DFT results

bare CoSi₂(111) slab whose topmost trilayer is Si–Co–Si, surface Co atom (bonded to 7 Si, and to Mo of the adsorbate; 0.6 Å below the adsorbate-free surface's top heavy atom) beside reacted Mo(CO)6 (split into C5MoO5 (on Co and Si) and CO (on Co)), at a coverage of 0.91/nm² / RPBE ΔSCF on r2SCAN+rVV10 geometries (remark: its lab check passed, but had no case like this; other products may be lower) / Co 2p3/2 core-level shift with respect to the substrate line -0.19 eV
adsorbate-free Co(0001), surface Co atom (bonded to 9 Co, and to I of the adsorbate; level with the adsorbate-free surface's top heavy atom; one of 6 alike) beside reacted SiH2I2 (split into SiH (on Co), H (on Co) and 2 × I (on Co)), at a coverage of 1.19/nm² / PBEsol ΔSCF on r2SCAN+rVV10 geometries (remark: its lab check passed, but had no case like this; other products may be lower; about the mean of a spin-split line) / Co 2p3/2 core-level shift with respect to the substrate line -0.17 eV